r²SCAN gives HfV on amorphous Al2O3 (remark: a learned potential made the glass; this method failed a lab check: effective work function on HfO₂) an effective work function of the metal on the dielectric of 3.62 eV. r²SCAN+rVV10 gives a film of Cu (110) [Fm-3m] on GaN (110) [F-43m] (remark: this method failed a lab check: work of separation) a W_sep of 2.00 J/m^2. HSE06 + SOC predicts that the interface of Ge with SiGe (Ge fraction 0.25), pseudomorphic on Ge0.96875Sn0.03125(001) has a conduction-band offset (second layer minus the first layer) of -0.584 eV, a valence-band offset (first layer minus the second layer) of 0.375 eV, a computed bandgap of the first layer of 0.665 eV and a computed bandgap of the second layer of 0.456 eV. r²SCAN+rVV10 with HSE06 band edges predicts that the rhombohedral trifluoride-type AlF3 (01−12)–Ni (001) interface has a Schottky barrier Φ_n of 2.42 eV. HSE06 + SOC predicts that the interface of InAlAs (In fraction 0.5) with In0.6875Ga0.3125As0.5625P0.4375, pseudomorphic on InP(001) has a conduction-band offset (second layer minus the first layer) of -0.420 eV, a valence-band offset (first layer minus the second layer) of -0.125 eV, a computed bandgap of the first layer of 1.43 eV and a computed bandgap of the second layer of 0.884 eV. r²SCAN+rVV10 with HSE06 band edges gives a film of GaS (0001) [P6_3/mmc] on CaBr2 (100) [Pnnm] a valence-band offset (film minus the substrate) of 2.37 eV and a conduction-band offset (film minus the substrate) of -1.24 eV. r²SCAN+rVV10 with HSE06 band edges predicts that a film of CdS (11-20) [P6_3mc] on Ba4Sb2O (101) [I4/mmm] has a valence-band offset (film minus the substrate) of -2.34 eV and a conduction-band offset (film minus the substrate) of -1.10 eV. r²SCAN+rVV10 with HSE06 band edges predicts that a film of CaCN2 (11-20) [R-3m] on CdS (110) [F-43m] has a valence-band offset (film minus the substrate) of -0.0331 eV and a conduction-band offset (film minus the substrate) of 2.71 eV. r²SCAN+rVV10 with HSE06 band edges predicts that Pnma SnS(100) on P63/mmc CaIn2P2(10-10) has a valence-band offset (film minus the substrate) of -1.54 eV and a conduction-band offset (film minus the substrate) of -1.45 eV. r²SCAN+rVV10 gives a film of Re (0001) [P6_3/mmc] on W (111) [Pm-3n] a W_sep of 6.24 J/m^2, a minimum distance across the interface d_min of 2.57 angstrom and a junction contact potential of 0.860 eV. r²SCAN+rVV10 predicts that a film of SiB3 (110) [Imma] on InGaP2 (100) [P-4m2] [zincblende (110)] has a W_sep of 2.07 J/m^2, a minimum distance across the interface d_min of 1.94 angstrom and an interface dipole of -0.845 eV. r²SCAN+rVV10 predicts that P2/c GdTaO4(001) on P2/c Lu2WO6(100) has a W_sep of 1.71 J/m^2, a minimum distance across the interface d_min of 2.13 angstrom and an interface dipole of 0.516 eV. r²SCAN+rVV10 gives a bilayer of In2Se5 (remark: this method failed a lab check: work of separation) a work of separation W_sep of 0.323 J/m^2. HSE06 + SOC gives the interface of GaAs with In0.0625Al0.3125Ga0.625As0.875P0.125, pseudomorphic on GaAs(001) a conduction-band offset (second layer minus the first layer) of 0.245 eV, a valence-band offset (first layer minus the second layer) of 0.218 eV, a computed bandgap of the first layer of 1.30 eV and a computed bandgap of the second layer of 1.77 eV. r²SCAN+rVV10 gives the (0001) surface of ordered Bi2Se1.5S1.5 in R3m, no. 160 an E_surf of 0.15 J/m^2. r²SCAN+rVV10 with HSE06 band edges gives a film of ZrSe3 (001) [P2_1/m] on ZrO2 (100) [P4_2/nmc], lattice match 2 a valence-band offset (film minus the substrate) of 0.852 eV and a conduction-band offset (film minus the substrate) of -3.89 eV.